At the r²SCAN+rVV10 level, a Cl atom (bonded to 3 Mo of the surface; one of 2 alike) of reacted Si2Cl6 (split into Cl4Si2 (on O) and 2 × Cl (on Mo)) on Mo(110) with half a monolayer of O adsorbed at three-fold hollows in a (2×1) pattern (coverage 0.89 per nm²) (remark: other products may be lower) shows a length of the shortest bond from chlorine to surface molybdenum of 2.48 angstrom, a maximum Cl–Mo bond distance to the substrate of 2.63 angstrom and a height relative to the topmost heavy atom of the surface before adsorption of 0.8 angstrom.